Simulation summary

| Formula | Space group | Case | Method | Remark | Result |
|---|---|---|---|---|---|
| Ge3Si3N8 | Pm | neutral Si-on-N antisite (site 8 of 8), 28-atom cell | PBE+D3(BJ) | doubtful: the moment doesn't fit the electron count, so bands are partly filled on this k-mesh | total magnetic moment per cell 0.500 μ_B; maximum local spin moment 0.214 μ_B |
| ordered Sn0.2Ge0.8 | Imm2, No. 44 | - | GGA-PBE | - | formation energy from the elements 0.0 eV atom⁻¹ |